DFT results

PBE0@PBE run on Pb2TeSeO6 in Pm, monoclinic finished: theoretical band-gap energy = 4.25 eV
DFT-LDA run on wurtzite Si0.5Ge0.5 in P63mc, hexagonal, -2.4% isotropic strain within the (11-20) plane finished: theoretical band-gap energy = 0.00 eV [experimental value: Si0.5Ge0.5 (alloy, amorphous): optical gap = 1.45 eV (film, hydrogenated a-Si,Ge:H, about 50 at.% Ge, glow discharge, Tauc plot)]
PW91 run on AlSb, +3% (001) biaxial strain, out-of-plane dimension fixed finished: theoretical band-gap energy = 0.87 eV [experimental value: unstrained AlSb (zincblende, F-43m): band gap = 1.63 eV]
DFT (PBEsol) run on GaP in P4/mmm, tetragonal finished: theoretical band-gap energy = 0.00 eV [experimental value: GaP (F-43m): band gap = 2.26 eV (approximate)]